Simulation summary

* Ta2Nb4C3 in No. 8, molybdenum substitutional on niobium (site 4 of 4), 1 in 12: DFT-PBEsol density of electronic states g(E) within roughly 0.4 eV on either side of the Fermi level 0.429 states/eV per atom
* La2AsSb in R-3m, Sn substituting for Sb, 1 in 7: OFR2 (remark: doubtful: it includes the strain energy of another functional's geometry) energy of substitution 1.72 eV
* CsYIn2Br6 in No. 146, neutral yttrium-on-indium antisite (site 2 of 2), 30-atom cell: DFT-PBEsol M_tot per cell 2 μB, largest atomic spin magnetic moment 0.447 μB
* Sr5Zn2 in C2/c: DFT-r2SCAN cell volume per atom 41.9 Å^3/atom
* Mn2Pt2Ni7 in No. 12: DFT-PBEsol total magnetic moment per atom 1.00 μ_B/atom
* Mn8Co in I4/mmm, (110) surface, 10.4 Å film: DFT-PBEsol (remark: doubtful) workfunction 4.78 eV
* K4ZnSb2 in No. 166, (10-10) face, 6.9 Å film: DFT-r2SCAN workfunction 2.84 eV
* stannite Cu2HgSnSe4, magnesium substitutional on copper, 1 in 8: DFT-r2SCAN energy of substitution -1.54 eV
* NbWO4 in No. 109, (110) face, 9.8 Å film: DFT-HSE06 ionization energy 5.15 eV
* ordered Sn0.0625Si0.9375 in No. 156, neutral vacant silicon site (site 2 of 15), 64-atom cell: DFT-HSE06 density of electronic states g(E) within roughly 0.4 eV on either side of the Fermi level 0.068 states/eV per atom
* WFeIr6 in No. 123: DFT-r2SCAN density of electronic states g(E) within roughly 0.4 eV on either side of the Fermi level 0.604 states/eV per atom, largest atomic spin magnetic moment 3.420 μB
* MoCrPt14 in No. 123, neutral vacant platinum site (site 3 of 5), 32-atom cell, from the pure elements: MACE-MPA-0 (machine-learned potential) defect formation enthalpy ΔH_f 1.39 eV
* Y2ScGa2 in No. 127, indium substitutional on gallium, 1 in 12: DFT-HSE06 density of electronic states g(E) within roughly 0.4 eV on either side of the Fermi level 0.645 states/eV per atom
* ordered In0.25Ga0.375Al0.375P in No. 6, silicon substitutional on aluminum (site 2 of 3), 1 in 6: r2SCAN+rVV10 (remark: doubtful: the moment doesn't fit the electron count, so bands are partly filled on this k-mesh) computed largest spacing between adjacent energy levels near the Fermi level 1.007 eV, computed E_LUMO − E_HOMO 0.000 eV
* Mg4SnS3Te2 in Cm: DFT-r2SCAN threshold energy for strong absorption (10 per micrometer) 2.247 eV, reflectance R at λ = 589 nm 33.56 %, n at 589 nm 3.750, 589 nm extinction coefficient 0.124, n at 193 nm 2.105, 193 nm extinction coefficient 2.195
* Ni2Cu5Al in No. 55, neutral aluminum-on-nickel antisite, 32-atom cell: DFT-r2SCAN density of electronic states g(E) within roughly 0.4 eV on either side of the Fermi level 0.359 states/eV per atom